Computed values

Formula; Case; Theory; Remark; C 1s BE (vs. E_F, one-point calibration to experiment) [eV]
(0001) face of ruthenium with 25% of its hcp hollows filled by oxygen in a 2×2 superstructure; "C atom (in C4H12N2Si; bonded to 3 H and N; C-N 1.46 Å; one of 2 alike) of reacted SiH2(NMe2)2 (split into C4H12N2Si (on O and Ru) and 2 × H (on Ru)), θ = 0.99 nm⁻²"; RPBE ΔSCF on r²SCAN+rVV10 geometries; "its lab check passed, but had no case like this; other products may be lower; the hole is probably overscreened in this small cell"; 285.47